{"formula": "tin selenide (SnSe)", "sg": "F-43m", "xc": "TM", "formation energy per atom [eV per atom]": -0.07, "measured": "SnSe (Pnma): formation enthalpy -21.7 kcal/mol (298 K, hot-zone calorimetry)"}
{"formula": "Ag2 Ba1 Mn1 S4", "sg": "I222", "xc": "DFT-PBEsol", "lattice constant a [Å]": 6.087, "lattice parameter b [Å]": 7.118, "cell length c [Å]": 7.953, "crystallographic density D_x [g cm⁻³]": 5.168, "average nearest-neighbor distance ⟨d_NN⟩ [Å]": 2.381, "shortest S–neighbor distance in the first coordination shell [Å]": 2.196}
{"formula": "Fr2NiH4", "sg": "I4/mmm", "case": "at 4.5 GPa", "xc": "DFT-r2SCAN", "cell volume per atom [Å3/atom]": 19.4}
{"formula": "Al2 Ru5 Ti3", "sg": "P4/mmm", "xc": "SevenNet-0 (machine-learned potential)", "bulk modulus B_0 [GPa]": 214}